Computed values

We ran PBE on hcp aluminum [P63/mmc, no. 194] and found that its length of lattice vector a is 2.857 angstrom, its cell parameter along the c axis is 4.703 angstrom, its density is 2.695 g/cc, its average nearest-neighbor distance ⟨dNN⟩ is 2.857 angstrom, its d_min(Al–first shell) is 2.857 angstrom and its d_max from Al to its first coordination shell is 2.872 angstrom. As measured, Al (phase not stated) has a density of 2.7 g/cm³ (293 K, cubic).

When LaYAl2O6 [I-42m] (-3% biaxial strain in the (001) plane) is calculated with PBE, the volume per atom is 10.4 Å³ per atom.